Computed values

W(110) surface with a 1/2 ML (2×1) oxygen overlayer in threefold sites, Cl atom (bonded to 3 W of the surface) of reacted SiMe3Cl (split into C3H9Si (on O) and Cl (on W)), at a coverage of 0.88/nm² / r2SCAN+rVV10 (remark: other products may be lower) / shortest bond length Cl-W (to the surface): 2.48 Å / longest bond length Cl-W (to the surface): 2.71 Å / height above the adsorbate-free surface's top heavy atom: 0.8 Å